1. GaN in the sodium chloride structure with Zn occupying 18.8% of the cation positions and 6.25% of the N positions left vacant to balance the charge, zero external stress, random alloy modelled by one Ga$_{39}$Zn$_{9}$N$_{45}$ SQS: r2SCAN+rVV10 (remark: not checked against measurements) cell length a 4.252 Å
2. Ruddlesden-Popper Sr$_{3}$Ti$_{2}$O$_{7}$ with 2 Ti replaced by Zr per 2 formula units, lowest arrangement found, stress-free, space group P21, the ideal Ruddlesden-Popper cell's axes a ≤ b: PBEsol (remark: not checked against measurements) a-axis length 4.007 Å, lattice parameter b 4.007 Å, length of lattice vector c 20.417 Å, V/f.u. 163.87 Å^3, ⟨B–X–B⟩ angle (B = octahedral cation, X = bridging anion) 167.0 degrees, maximum deviation of the cell angles from 90° 0.6 degrees
3. CaCu4P2 (space group P42/mnm): r2SCAN cell length a 7.253 Å, length of lattice vector c 3.770 Å
4. anatase polymorph of TiO$_{2}$, (101) film, -1% epitaxial strain, C2/m phase, ideal anatase axes: PBEsol (remark: not checked against measurements) a-axis length 3.793 Å, lattice parameter b 3.732 Å, length of lattice vector c 9.498 Å, V/f.u. 33.61 Å^3, maximum deviation of the cell angles from 90° 1.0 degrees
5. In-doped wurtzite AlN with In on 16.7% of cation sites, (0001) film, 0% epitaxial strain, one Al$_{40}$In$_{8}$N$_{48}$ SQS supercell: r2SCAN (remark: not checked against measurements) cell length a 3.177 Å, unit-cell dimension along the c axis 5.108 Å
6. vacancy-compensated Ba-doped Pca2₁ Hf$_{0.5}$Zr$_{0.5}$O$_{2}$, Ba on 3.12% of cation sites and vacancies on 1.56% of O sites, (111) film, +3% epitaxial strain, one Zr$_{16}$Hf$_{15}$BaO$_{63}$ SQS supercell: LDA (remark: not checked against measurements) cell length a 5.278 Å, lattice constant b 5.066 Å, unit-cell dimension along the c axis 5.087 Å
7. T1-pentamolybdenum trisilicide: PBEsol cell length a 9.6048 Å, length of lattice vector c 4.871 Å; vs measured: a = 9.62 Å (tI32)
8. Y-substituted polar orthorhombic HfO$_{2}$ with Y on 6.25% of cation sites, having compensating vacancies on 1.56% and uncompensated vacancies on 3.12% of its O sites, zero external stress, random alloy modelled by one Hf$_{30}$Y$_{2}$O$_{61}$ SQS: LDA (remark: not checked against measurements; an electronic state is unsure) cell length a 5.188 Å, lattice constant b 4.994 Å, unit-cell dimension along the c axis 5.008 Å